Computed values

DFT (r2SCAN) gives LiMgCd [P3m1, No. 156] a theoretical density of 4.08 g/cc, an energy relative to the most stable decomposition products of 40 meV atom⁻¹, a cohesive energy of the solid of 1.62 eV/atom and a DOS(EF) of 0.30 per eV per atom.